Simulation summary

crystal & space group & case & method & Np isomer shift relative to NpAl$_{2}$ [mm/s] \\
\hline
Li$_{2}$Tl$_{3}$NpSe$_{6}$ & C2/m & 237Np Mössbauer spectroscopy & r2SCAN+rVV10 & -17 \\
Na$_{2}$Cr$_{2}$NpS$_{6}$ & C2/m & 237Np Mössbauer spectroscopy & r2SCAN meta-GGA & -6 \\